Simulation summary

Crystal; System; Functional; Remark; Electric quadrupole coupling constant C_Q of the ²H nucleus [MHz]; EFG tensor asymmetry
amorphous InGaZnO4 of low density (4.75 g/cm³); "H atom (neighbours Ga at 1.64 Å (which has 3 O), In at 2.11 Å (4 O); nearest O at 2.66 and 2.85 Å) at an O vacancy holding two H (charge +2; as one H on metal and a hydroxyl; the missing O was bonded to 1 In, 1 Ga and 1 Zn; nearest metals Ga at 1.8 Å, In at 2.1 Å, Zn at 2.6 Å, Ga at 3.1 Å and Zn at 3.8 Å)"; r2SCAN; "such values missed their lab check, which had only other elements; a learned potential made the glass"; 0.067; 0.14